Computed values

| crystal | case | method | remark | result |
|---|---|---|---|---|
| Pca2₁ HfO2 with 6.25% Ti on the cation sites | film orientation (111), biaxial strain +3%, one Hf30Ti2O64 SQS, switching path: uniform, via tetragonal | HSE06 on r2SCAN+rVV10 geometries | not checked against measurements | switching barrier 47.7 meV per formula unit |
| Yb-doped wurtzite AlN with Yb on 4.17% of cation sites | fully relaxed, one Al46Yb2N48 SQS, lowest unconstrained polarization switching pathway found for 48 f.u. | r2SCAN+rVV10 | not checked against measurements | switching barrier 85.2 meV per formula unit |
| B-doped wurtzite GaN with B on 8.33% of cation sites | biaxially strained (-1%) (0001) film, single Ga44B4N48 SQS, coherent polarization reversal through the layered hexagonal phase | DFT-r2SCAN | not checked against measurements | switching barrier 502.7 meV per formula unit; energy of the reversed state relative to the start, with the dopants left in place -0.1 meV per formula unit |
| polar orthorhombic (Pca21) HfO2 | (111) film at +3% biaxial strain, lowest unconstrained path found for polarization reversal in 32 formula units | r2SCAN+rVV10 | not checked against measurements | switching barrier 28.2 meV per formula unit |
| Zn and Hf co-doped wurtzite AlN (12.5% and 12.5% of cation sites, respectively) | fully relaxed, one Al36Zn6Hf6N48 SQS, lowest unconstrained polarization switching pathway found for 48 f.u. | r2SCAN+rVV10 | not checked against measurements | switching barrier 70.7 meV per formula unit |
| wurtzite AlN with Hf on 8.33% of the cation sites and C on 8.33% of the anion sites | stress-free, one quasi-random Al44Hf4C4N44 cell, uniform polarization reversal through the layered hexagonal structure | DFT-r2SCAN | not checked against measurements | switching barrier 200.1 meV per formula unit; energy of the reversed state relative to the start, with the dopants left in place 18.6 meV per formula unit; spontaneous polarization (half the charge switched along c) 123.7 μC/cm² |
| HfO2 (polar orthorhombic, Pca2_1) co-doped with Y on 6.25% and Sc on 6.25% of cation sites, with charge-compensating vacancies on 3.12% of the O sublattice | fully relaxed, one Hf28Y2Sc2O62 SQS, lowest unconstrained polarization switching pathway found for 32 f.u. | DFT-PBEsol | not checked against measurements | switching barrier 32.9 meV per formula unit |
| AlN (wurtzite), B content 16.7% of all cation sites, B in alternate (0001) layers only | Al40B8N48 cell at zero stress, uniform ferroelectric switching through the h-BN-like structure | DFT (LDA) | not checked against measurements | switching barrier 293.0 meV per formula unit; energy of the reversed state relative to the start, with the dopants left in place -0.1 meV per formula unit |
| La-doped wurtzite Al0.75Sc0.25N with La on 8.33% of cation sites | (0001) film, equibiaxial strain -1%, one SQS realization (Al32Sc12La4N48), lowest unconstrained path found for polarization switching in 48 f.u. | r2SCAN+rVV10 | not checked against measurements | switching barrier 61.6 meV per formula unit |
| Ca and Ge co-doped wurtzite AlN (8.33% and 8.33% of cation sites, respectively) | zero stress, one Al40Ca4Ge4N48 SQS supercell, coherent switching path through the planar layered-hexagonal structure | DFT (LDA) | not checked against measurements | switching barrier 210.4 meV per formula unit; energy of the reversed state relative to the start, with the dopants left in place 3.7 meV per formula unit; spontaneous polarization (half the charge switched along c) 132.8 μC/cm² |
| wurtzite GaN with Mg on 16.7% of the cation sites and Ti on 16.7% of the cation sites | stress-free, one quasi-random Ga32Mg8Ti8N48 cell, uniform polarization reversal through the layered hexagonal structure | r2SCAN+rVV10 | not checked against measurements | switching barrier 248.5 meV per formula unit; energy of the reversed state relative to the start, with the dopants left in place 1.2 meV per formula unit; spontaneous polarization (half the charge switched along c) 127.3 μC/cm² |
| polar Pca2₁ HfO2 with cation-site fractions of 12.5% In and 12.5% Ta | stress-free, single Hf24In4Ta4O64 special quasirandom structure, collective polarization reversal through the Pbcm intermediate with oxygen crossing the cation planes | HSE06 on r2SCAN+rVV10 geometries | not checked against measurements | switching barrier 182.0 meV per formula unit |